{"formula": "the reaction Al(acac)I* → AlI* + acac* on Al-terminated θ-CuAl2(001)", "case": "acac: acetylacetonate", "xc": "rev-vdW-DF2", "remark": "this method puts whole depositions too far uphill; the surface itself rearranges", "energy change of the surface reaction, each species adsorbed on its own [eV]": 0.42}
{"formula": "dissociation of adsorbed cyclo[CH(O)CHCHCHCHCH] into adsorbed C6H6 and O on the Mo(111) surface", "xc": "rev-vdW-DF2", "O-C separation at the saddle point for the dissociating bond [Å]": 1.64, "absolute value of the transition-state imaginary frequency, frozen slab [cm^-1]": 154, "Q_ads^TS (Bader, net) [e]": -1.71, "ZPE(TS) − ZPE(reactant state) [eV]": -0.02}
{"formula": "O interstitial at the asymmetric Σ75 (3 -4 0)/(2 -11 10) GB (θ = 52.2°) in CsCl-structured NiAl", "case": "position 45 in the MLIP stability order of 141 sites (most stable = 1), coverage of 0.81 solute atoms per nm²", "xc": "RPBE", "remark": "not checked against measurements", "segregation energy relative to the most stable site in bulk NiAl (negative if bound) [eV]": -0.90}
{"formula": "clean TiN(100)", "case": "(2,4-dimethylpentadienyl)(ethylcyclopentadienyl)ruthenium adsorbed on a full inhibitor layer of pyridine (bound by pyridine → C5H4N* + ½ H2; 4.5 per nm²), less one molecule per cell,, 1.78 nm² surface unit cell", "xc": "transition-state theory on optB88-vdW//r²SCAN+rVV10", "remark": "not checked against measurements; its electronic state is in doubt; with estimated vibrations", "log10(k_des/s⁻¹) for molecular desorption at 150 °C": 9.8, "log10(k_des/s⁻¹) for molecular desorption at 250 °C": 11.6, "log10(k_des/s⁻¹) for molecular desorption at 350 °C": 12.8}
{"formula": "(100) surface of copper covered by one quarter of a monolayer of carbon", "xc": "DFT-PBEsol", "remark": "the added element's arrangement is assumed", "work function Φ [eV]": 5.06}
{"formula": "HCOO adsorbed on F-precovered Rh(111) with 11.9 F atoms per nm²", "case": "1.01 nm² surface supercell", "xc": "r²SCAN+rVV10//rev-vdW-DF2", "remark": "the same calculation in rev-vdW-DF2 missed its lab check on clean surfaces; the slab's lower magnetic state isn't used", "ΔE_form with H2O, CH4 and H2 gases as the energy reference [eV]": 2.20, "E_ads − E_ads(clean surface), positive if weaker [eV]": 1.03}
{"formula": "bare Ir(111)", "case": "C atom (in C8H13Pt; bonded to 3 H and C) of the adsorbed product of the step Pt(MeCp)Me3 → Pt(MeCp)Me2* + Me*, coverage 0.98 per nm²", "xc": "r²SCAN+rVV10", "remark": "the product may have lower forms", "smallest bonded C–H distance [Å]": 1.09, "max. C-H bond distance [Å]": 1.11, "bonded C–C distance [Å]": 1.47, "vertical distance above the highest heavy atom of the adsorbate-free surface [Å]": 3.3}
{"formula": "TiSi2", "sg": "Fddd", "case": "Co dopant on a Si site", "xc": "DFT (r2SCAN)", "partial charge on cobalt from Bader analysis [e]": -0.36, "local magnetic moment on Co [μB]": 1.70, "relaxation volume ΔV_rel [Å^3]": 1.1, "shortest Co-Si interatomic distance [Å]": 2.50, "shortest Co-Ti interatomic distance [Å]": 2.55}
{"formula": "gas-phase reaction Ta(OtBu)5 + H2S → Ta(OtBu)4(SH) + tBuOH", "xc": "transition-state theory on PBE0-D3(BJ)", "remark": "not checked against measurements; the saddle lies below the separated products; the barrier from the reactants' complex may be much higher", "base-10 logarithm of the per-molecule reaction rate in s⁻¹ at 200 °C and p(co-reactant) = 100 Pa": 1.4, "base-10 logarithm of the per-molecule reaction rate in s⁻¹ at 300 °C and p(co-reactant) = 100 Pa": 1.4, "base-10 logarithm of the per-molecule reaction rate in s⁻¹ at 400 °C and p(co-reactant) = 100 Pa": 1.5}
{"formula": "GaAl7N8", "sg": "Cm", "case": "Be dopant on a Ga site, ordered phase of the alloy", "xc": "hybrid DFT (HSE06)", "remark": "a further charge may be stable; not checked against measurements", "maximum stable charge state [e]": 0.00, "lowest stable net charge [e]": -1}
{"formula": "hydroxylated m-HfO2(-111) with 2.3 terminal and 2.3 bridging OH plus 2.3 H2O per nm²", "case": "etch step *Hf + *OH + HBr(g) → *Hf-Br + H2O(g) (HBr turning OH into H2O), surface unit cell of 1.31 nm²", "xc": "RPBE//r²SCAN+rVV10", "remark": "not checked against measurements; no saddle was found", "overall activation energy with desorption included, taken as the largest climb from any state to a later one [eV]": 0.36}
{"formula": "interstitial O in the subsurface of Si-terminated PtSi(011)", "case": "axes b < a < c, the most weakly bound atom of an adsorbed layer of 10.1 O atoms/nm² (8 per cell), with the others left on the surface, most stable site up to 2.37 Å deep", "xc": "rev-vdW-DF2", "remark": "a host atom moved far off its site; metastable, as a structure with a displaced host atom lies over 1 eV lower", "O vibrational frequency (lowest of three modes, frozen lattice) [cm^-1]": 311, "O vibrational frequency (second highest of three modes, frozen lattice) [cm^-1]": 493, "highest of the three vibrational frequencies of O (host atoms fixed) [cm^-1]": 604}